First-principles data

Compound & Space group & Case & Functional & Remark & Result & measured \\
\hline
Ag2 Sn1 Zr1 & Fm$\bar{3}$m & - & mBEEF & - & cell volume per atom 19 Å^3/atom & - \\
KCaAs & P4/nmm & (100) surface, 10.1 Å film & LDA & - & E$_{vac}$ − E$_{VBM}$ 3.5 eV & - \\
Sr4AuZn3 & Pmm2 & - & HSE12s & - & N(E) within ~0.4 eV of E$_{F}$ 0.692 states/eV per atom & - \\
Cr1 Ni1 P2 Sr1 & I$\bar{4}$m2 & neutral Sr monovacancy, 25-atom supercell & PBEsol & - & average outward movement of the atoms coordinating the defect site -0.021 Å; largest host-atom relaxation distance 0.131 Å & - \\
F1 H2 K3 & Immm & - & SCAN+rVV10 & - & calculated bandgap energy 4.1 eV & - \\
(11$\bar{2}$0) As2 Cu1 Lu1 Zn1 surface & P3m1 & d$_{slab}$ = 8.1 Å & WC & - & EA 3.6 eV & - \\
Ti3Nb2C4 & C2/m & (001) surface, 6.5 Å film & HISS & - & calculated bandgap energy 0.0 eV & - \\
Mo1 N1 & P6$_{3}$/mmc & substitutional Hf impurity at the Mo site (site 1 of 2), 1 out of 36 & PBEsol & doubtful & ΔE$_{sub}$ -2.1 eV & - \\
ordered WGe$_{0.5}$Si$_{1.5}$ & P2$_{1}$/m & neutral Ge monovacancy, 24-atom supercell & PBEsol & - & N(E) within ~0.4 eV of E$_{F}$ 0.352 states/eV per atom & - \\
Co2 Ni1 Rh1 & P3m1 & - & PBEsol & - & heat of formation 0.1 eV atom⁻¹ & - \\
Ca1 Ga2 O7 P2 & R32 & - & r2SCAN & - & heat of formation -2.2 eV atom⁻¹ & - \\
Se2 Si1 & P2$_{1}$/c & substitutional Sb impurity at the Se site (site 2 of 4), 1 out of 16 & r2SCAN+D3(BJ) & - & total spin moment m$_{s}$ of the cell 1 μB; max. atomic spin moment m$_{s}$ 0.331 μB & - \\
BaMgS2 & Pmmn & - & PET-OMat-S (machine-learned potential) & - & cell volume per atom 26 Å^3/atom & - \\
Al1 Zn1 Zr2 & - & (100) surface slab, film thickness ca. 11 Å, Miller indices {110} in the underlying tetragonal lattice, In substitution at the outermost Al positions & r2SCAN & - & calculated bandgap energy 0.0 eV & - \\
Ag1 Al1 Sc1 & P$\bar{6}$2c & - & PET-OMAD-S (machine-learned potential) & doubtful & cell volume per atom 18 Å^3/atom & - \\
Ni5 V1 & Cmmm & neutral Ni monovacancy (site 2 of 3), 36-atom supercell & SCAN+rVV10 & - & N(E) within ~0.4 eV of E$_{F}$ 1.061 states/eV per atom & - \\
Ca2AgGa3Al4 & P-4m2 & neutral Al interstitial, 30-atom cell & r2SCAN+SOC & - & N(E) within ~0.4 eV of E$_{F}$ 0.238 states/eV per atom & - \\
Ti6SnSb2 & - & (10-10) film, about 12 Å thick (on the ordered crystal's own axes), with Zr for the outermost Ti & PBEsol & - & spin polarization P close to the Fermi level -12.47 %; max. atomic spin moment m$_{s}$ 0.564 μB & - \\
Ir1 Mn3 & Pm$\bar{3}$m & - & mBEEF & - & N(E) within ~0.4 eV of E$_{F}$ 0.822 states/eV per atom; spin polarization P close to the Fermi level -30.27 %; max. atomic spin moment m$_{s}$ 4.035 μB & ordered moment = 2.6 μB (L12 (AuCu3 type), for Mn) \\
B1 Fe1 & Cmcm & substitutional Mg impurity at the Fe site, 1 out of 12 & PBEsol+DMFT & - & largest lasting magnetic moment of any d shell in the paramagnetic regime 0.778 μB; maximum short-time (τ = 0) d-shell moment 1.821 μB & - \\
(11$\bar{2}$0) Ca1 Cl1 N1 Sr1 surface & R3m & d$_{slab}$ = 7.5 Å & HISS & doubtful: it includes the strain energy of another functional's geometry & specific surface energy 0.9 J m-2 & - \\
(110) C1 Hf2 N1 surface & P4/nmm & d$_{slab}$ = 9.1 Å & AM05 & doubtful & electron work function 2.7 eV & - \\
As1 Cd2 P3 Sn2 & C2 & - & PBEsol & - & cell volume per atom 26 Å^3/atom & - \\
(10$\bar{1}$0) S5 Se1 Zn6 surface & P31m & d$_{slab}$ = 11.4 Å & PET-OMAD-S (machine-learned potential) & - & specific surface energy 0.4 J m-2 & - \\